Computed values

Calculations on orthorhombic InZn2AsN4 (space group Pmn2_1) with r2SCAN yield a magnetic moment per atom of 0.00 μB/atom.